GGA-PBEsol predicts that intermetallic TaPd8 in I4/mmm has a density of states within about 0.2 eV of the Fermi level of 0.788 states/eV per atom, a shear modulus (Hill average) of 76.28 GPa, a Young's modulus (Hill average) of 204.7 GPa, an elastic constant C11 of 343.9 GPa, an elastic constant C12 of 119.8 GPa and an elastic constant C13 of 185.1 GPa. GGA-PBEsol gives a neutral aluminum vacancy (site 5 of 5) in GaAl5As5Sb in Pm (48-site supercell, all Δμ = 0 relative to the elemental phases) a defect formation energy of 3.25 eV. HSE predicts that gallium substituting for germanium in stannite copper zinc germanium selenide (substitution level 1/4) (remark: doubtful: it includes the strain energy of another functional's geometry) has a substitution energy of -0.46 eV. GGA-PBEsol predicts that the (110) surface of intermetallic TiNi4 in I4/m (11.9 Å thick) has a surface energy of 2.77 J/m². r²SCAN predicts that ordered Cd0.25Hg0.75S in Pm-3m (remark: doubtful: the cell and its end members may not have kept one structure) has an energy of mixing from CdS and HgS in the Fm-3m structure of 4.849 meV/atom. DFT-LDA predicts that a sheet of W2S2SeTe in Cm (2 layers) (remark: doubtful) has an electron affinity of 5.22 eV. GGA-PBEsol predicts that magnesium substituting for tungsten in hexagonal tungsten carbide in P-6m2 (2.78% Mg doping) has a density of states within about 0.4 eV of the Fermi level of 0.224 states/eV per atom. DFT-LDA gives ordered Ga0.5Al0.5Cl2 in P2_1/c a calculated band gap of 4.12 eV. r²SCAN predicts that the (010) surface of intermetallic La3Rh2In3 in C2/m (4.8 Å thick) has a work function of 3.14 eV. HSE predicts that chromium substituting for lead in scrutinyite (lead dioxide) (substitution level 1/8) has a calculated widest gap near the Fermi level of 0.487 eV and a calculated gap between filled and empty levels of 0.076 eV. When undoped PbO2 (β, P42/mnm) is measured, the optical gap is 1.7 eV. HSEsol gives the (010) surface of Ca2ZrO4 (calcium zirconium oxide) in Pbam (9.8 Å thick) a calculated smallest direct gap of 4.846 eV. r²SCAN predicts that a neutral manganese vacancy in intermetallic MnAu2 in Pnma (24-site supercell, μ_Au at the Au-rich limit) has a defect formation energy of 0.39 eV. r²SCAN predicts that intermetallic Co5Al6 in C2/m has a density of states within about 0.4 eV of the Fermi level of 0.394 states/eV per atom. rVV10 gives the (100) surface of UIr2Si2 (uranium iridium silicide) in P4/nmm (6.1 Å thick) (remark: not the ground state; doubtful: it includes the strain energy of another functional's geometry) a surface energy of 1.92 J/m². optPBE-vdW gives neutral ruthenium on the copper site (4-fold site) in RuCu2O5 (ruthenium copper oxide) in C2/m (periodic cell with 32 atoms) a density of states within about 0.4 eV of the Fermi level of 0.627 states/eV per atom. HISS predicts that gadolinium substituting for barium in tetragonal barium tungstate (substitution level 1/4) has a calculated widest gap near the Fermi level of 4.382 eV, a calculated gap between filled and empty levels of 0.989 eV, a net spin moment of the cell of 6 μB and a largest spin moment on one atom of 6.954 μB. GGA-PBEsol predicts that intermetallic TiFe2Rh in F-43m has a net moment of 1.19 μB per atom. GGA-PBEsol gives Sr2CaLaNi8 in R3m an energy of formation of -0.11 eV per atom. PBEsol+DMFT predicts that intermetallic Y6FeIn2 in P-62m has a largest lasting moment of a d shell in the paramagnet of 0.563 μB and a largest instantaneous moment of a d shell of 1.961 μB. GGA-PBEsol predicts that the (100) surface of intermetallic Co2Pt5Ni3 in C2/m (12.2 Å thick) has a work function of 4.96 eV. PET-OMAD-S (machine-learned potential) gives YScNb3C4 (yttrium scandium niobium carbide) in Cm a bulk modulus of 173 GPa. DFT-LDA gives intermetallic RuIrCo in I4mm a density of states within about 0.4 eV of the Fermi level of 1.350 states/eV per atom, a spin polarisation near the Fermi level of -1.29 % and a largest spin moment on one atom of 0.590 μB. rev-vdW-DF2 gives WAs2 (tungsten diarsenide) in C2/m a density of states within about 0.4 eV of the Fermi level of 0.417 states/eV per atom. GGA-PBEsol gives intermetallic Fe2CoPt in I-4m2 (remark: without LO-TO splitting) a top optical phonon of 285 cm⁻¹. GGA-PBEsol predicts that iron substituting for rhodium in intermetallic TiIr6Rh in Fm-3m (substitution level 1/4) (remark: doubtful) has a net spin moment of the cell of 1.399 μB. HSE gives NbVO5 in P-1 (remark: doubtful: it includes the strain energy of another functional's geometry) an energy of mixing from Nb2O5 and V2O5 in the C2/c structure of 11.79 meV/atom. r²SCAN predicts that vanadium substituting for aluminum in Co2AlSi2 (cobalt aluminum silicide) in P-3m1 (substitution level 1/6) has a substitution energy of 0.60 eV. optB88-vdW predicts that Pd4GeSe8 in I-4m2 has a density of states within about 0.4 eV of the Fermi level of 0.542 states/eV per atom. HSE predicts that the (010) surface of Rb4IrO4 (rubidium iridium oxide) in C2/m (12.9 Å thick) (remark: doubtful: two programs disagree under PBEsol) has a net moment of 0.33 μB per atom. r2SCAN+rVV10 predicts that antimony substituting for selenium in LiInSe2 (lithium indium diselenide) in I4_1/amd (substitution level 1/16) has a substitution energy of 2.41 eV. r2SCAN-L gives intermetallic PdSn6Bi2 in P31m a density of states within about 0.4 eV of the Fermi level of 0.446 states/eV per atom. r²SCAN gives Pd substituting for Ru in RuIr3 in I4/mmm (1 in 8) a density of states within about 0.4 eV of the Fermi level of 0.861 states/eV per atom.